First-principles data

r²SCAN gives Li₂InNiF₈ (Cmmm, no. 65) (under 3 GPa pressure) (remark: doubtful) an effective mass of electrons of 3.05 m0. HSEsol predicts that PbB₂ZrO₆ (R-3, no. 148) (remark: doubtful) has an effective mass of electrons of 0.70 m0. PBEsol predicts that wurtzite magnesium telluride (P6₃mc, no. 186) has an effective mass of electrons of 0.17 m0. TASK predicts that ordered Cd₀.₈Mg₀.₂S₀.₈Te₀.₂ (Imm2, no. 44) has an effective mass of electrons of 0.22 m0. r²SCAN predicts that Al₄NP₂As (Pm, no. 6) (remark: doubtful: the gap is so narrow that the bands may be inverted) has an effective mass of electrons of 0.19 m0. r²SCAN predicts that NiGeO₃ (R32, no. 155) (ordered, space group R32, 88% unlike pairs) (remark: not the ground state) has an effective mass of electrons of 0.30 m0. HSE06+D3(BJ) gives C₈H₄Cl₂N₂ (C2/c, no. 15) (under 2 GPa pressure) an effective mass of electrons of 2.67 m0. PBEsol+D3(BJ) gives C₂₈H₂₄N₂O₄S₄ (P-1, no. 2) (under 0.5 GPa pressure) an effective mass of electrons of 2.12 m0. r²SCAN predicts that Lu2Pt2O7 (Fd-3m) has an effective mass of electrons of 1.14 m0. HSE06 gives Rb₂SCl₄Br₂ (I4/mmm, no. 139) an effective mass of electrons of 0.54 m0. r²SCAN predicts that Ca3Zn2CdS3Se3 (Cm) has an effective mass of electrons of 0.24 m0. r2SCAN+D3(BJ) gives C₆H₆N₄O₂ (P-1, no. 2) (remark: doubtful: the cell isn't fully relaxed) an effective mass of electrons of 2.67 m0. TM predicts that CsPtO₆I (P312, no. 149) has an effective mass of electrons of 1.62 m0. LDA gives K3Na2AuO2Te (P-4m2) (+2% biaxial strain in the (001) plane) an effective mass of electrons of 1.04 m0. MGGAC gives Sr2GeO2Te2 (C2/m) (at 6 GPa) an effective mass of electrons of 1.59 m0. rVV10 gives C₁₆H₁₁ClO (P1, no. 1) (+2.25% strain along the [010] axis, no transverse cell relaxation) (remark: doubtful) an effective mass of electrons of 6.87 m0. PBEsol+D3 predicts that nitrogen (P-1, no. 2) (under 1 GPa pressure) has an effective mass of electrons of 1.19 m0. PBEsol gives lanthanum tantalate (I4₁/a, no. 88) (under 15 GPa pressure) an effective mass of electrons of 1.69 m0. rSCAN predicts that YSc₃In₂N₆ (Amm2, no. 38) (-1.2% (001) biaxial strain) (remark: doubtful) has an effective mass of electrons of 0.40 m0. PBEsol gives zinc-blende SiGe (F-43m) (+1% uniaxial strain along [001]) an effective mass of electrons of 0.27 m0. r²SCAN gives BaSrLaBiO6 (Cm) an effective mass of electrons of 0.50 m0. HSE06+D3 predicts that CH7P7O4 (Pc) has an effective mass of electrons of 2.52 m0. rVV10 gives C₇H₉NO₂S (P1, no. 1) (under 1 GPa pressure) (remark: doubtful: the cell isn't fully relaxed) an effective mass of electrons of 2.02 m0. r²SCAN gives Ca3WO6 (P21/c) (+1% biaxial strain in the (100) plane) an effective mass of electrons of 1.18 m0.